First-principles data

wurtzite Al0.667Sc0.333N, 180° domain wall, (21-30) wall plane, IDB* with kinks 2.5 u.c. apart, migration step = shift of the existing kinks, one random sample, N = 216 sites; PBEsol on r²SCAN+rVV10 geometries (remark: not checked against measurements); wall energy 194 mJ/m²
an isolated pair of neutral Kr and Re atoms, lowest electronic state found, relative to the separate atoms; scalar-relativistic LDA (remark: not checked against measurements; lacks spin-orbit coupling, which matters here); pair potential V(r) at r = 3 Å 0.027 eV; pair potential V(r) at r = 3.25 Å -0.043 eV; pair potential V(r) at r = 3.5 Å -0.068 eV; pair potential V(r) at r = 3.75 Å -0.069 eV
amorphous indium zinc oxide with an atomic In:Zn ratio of 1:2, O atom (bonded to 4 In; 3.14 Å from the defect) at an O vacancy holding one H (charge +1; as H on metal; the missing O was bonded to 3 In and 1 Zn; nearest metals Zn at 2.1 Å, In at 2.1 Å, In at 2.6 Å, In at 3.1 Å and In at 3.2 Å); DFT (r2SCAN) (remark: such values missed their lab check; a learned potential made the glass); ¹⁷O QCC (C_Q) 4.38 MHz; quadrupolar asymmetry 0.45
Os [P63/mmc, #194], unsupported nanowire of diameter 1.5 nm with its axis along [0001], made, 54 atoms per period; DFT (r2SCAN) (remark: not checked against measurements; magnetic here, unlike the bulk, perhaps spuriously); E − E_bulk per atom at 0 K 0.955 eV per atom; effective surface energy γ_eff at 0 K (excess energy per nominal area) 4.07 J m-2
CH3CHCHC(CH3)O adsorbed on the Al-terminated RuAl(100) surface; r²SCAN+rVV10//rev-vdW-DF2 (remark: the same calculation in rev-vdW-DF2 missed its lab check on binding energies); ΔG of adsorption at 200 °C and a pressure of 10 Pa, harmonic adsorbate model -1.24 eV; ΔG of adsorption at 300 °C and a pressure of 10 Pa, harmonic adsorbate model -0.94 eV; ΔG of adsorption at 400 °C and a pressure of 10 Pa, harmonic adsorbate model -0.64 eV
gas-phase negative ion formation via e⁻ + TiCl3Br → TiCl2Br⁻ + Cl; r²SCAN-D4//ωB97X-D3(BJ) (remark: not checked against measurements); thermodynamic threshold (T = 0 K) 2.24 eV
wurtzite GaN [P63mc], Mg on Ga's site next to interstitial F, in its lowest form at each charge; hybrid DFT (HSE06) (remark: not checked against measurements); lowest principal value of the force dipole tensor at defect charge q = -1, Fermi level at the top of the valence band (positive when it dilates the crystal) 12.1 eV; elastic dipole tensor, middle principal component, q = -1, E_F at VBM, positive if the defect expands the lattice 14.5 eV; highest principal component of the elastic dipole tensor, P_max (charge state -1, Fermi level at the valence band maximum, positive for expansion of the host) 19.4 eV
amorphous SiO2 with 4.1 Si-CH3 groups/nm², N atom (in a molecule with no bond to the surface; bonded to C and N) of intact adsorbed 1,2,4-triazole, areal coverage of 0.69 per square nanometer; r²SCAN on r²SCAN+rVV10 geometries (remark: one small patch, and a learned potential made the glass); net Bader charge of the nitrogen atom in the ground state -0.72 e; Bader charge on core-ionised N, counting the hole's positive charge -0.73 e; screening electrons gained by the adsorbate with the core hole (Bader count, which overstates charge transfer) 0.10